Computed values

compound	case	theory	remark	zero-field polarization P<sub>z</sub> of the local structure in the middle of the film [μC/cm²]	electric displacement at the centre of the film [μC/cm²]
a shorted capacitor of tetragonal (P4mm) PbTiO3 (001) between Cr(001) electrodes	16 cation planes thick, ending in TiO2 below and PbO above, bcc Cr strained to fit the film, abrupt single-domain model, polarized toward the top interface	r2SCAN+rVV10	not checked against measurements; carriers spilled into the film in r2SCAN+rVV10, so barriers and fields reflect a pinned band edge, not the interface	86.1	85.1